intermetallic YSc2Pb4 (space group Immm) by rev-vdW-DF2 => N(E) within ~0.2 eV of E_F 0.582 states/eV per atom
Sr2FeZnO6 (space group Fm-3m) by SCAN => N(E) within ~0.2 eV of E_F 0.415 states/eV per atom, spin polarisation near the Fermi level -96.08 %, max. atomic spin moment m_s 2.386 Bohr magnetons
hcp Cu, (0001)-plane biaxial strain: +4.5%, cell clamped out of plane by WC => N(E) within ~0.2 eV of E_F 0.339 states/eV per atom, Fermi-surface average of v_F 9.383 10⁵ m/s
1T-SiTe2, uniaxial strain ∥ [1-100]: -2.4% by HISS (remark: doubtful: the k-mesh, or the interpolation on it, may be too coarse) => N(E) within ~0.2 eV of E_F 0.291 states/eV per atom, Fermi-surface average of v_F 5.344 10⁵ m/s
intermetallic TaAg2 (space group P6422) by WC => N(E) within ~0.2 eV of E_F 0.654 states/eV per atom
barium lead gold arsenide (BaPbAu2As2) (space group P-3m1), biaxially strained by -0.8% in the (11-20) plane by HSE06 hybrid DFT => N(E) within ~0.2 eV of E_F 0.093 states/eV per atom
intermetallic LaNiBi (space group P63/mmc) by DFT (PBEsol) => N(E) within ~0.2 eV of E_F 0.540 states/eV per atom
intermetallic AgZnBi (space group C2/m) by HISS => N(E) within ~0.2 eV of E_F 0.222 states/eV per atom
intermetallic HfMnCoPt (space group Pmmm), biaxially strained by +1% in the (001) plane by DFT (PBEsol) => N(E) within ~0.2 eV of E_F 0.642 states/eV per atom, Fermi-surface average of v_F 3.525 10⁵ m/s, spin polarisation near the Fermi level -63.96 %, max. atomic spin moment m_s 3.145 Bohr magnetons, strain energy 2.389 meV per atom, average in-plane stress (tensile positive) 2.594 GPa
hafnium platinum germanide (Hf2PtGe) (space group P21/m), keeping the Hf2CoGe lattice by DFT (PBEsol) => N(E) within ~0.2 eV of E_F 0.607 states/eV per atom
Fe2Pt3Cu2 (space group C2/m) by HSE06 hybrid DFT => N(E) within ~0.2 eV of E_F 0.399 states/eV per atom, spin polarisation near the Fermi level -35.23 %, max. atomic spin moment m_s 3.512 Bohr magnetons
fcc Rh, biaxially strained by -2% in the (110) plane by OFR2 => N(E) within ~0.2 eV of E_F 1.244 states/eV per atom, Fermi-surface average of v_F 6.295 10⁵ m/s, strain energy 22.80 meV per atom, average in-plane stress (tensile positive) -13.21 GPa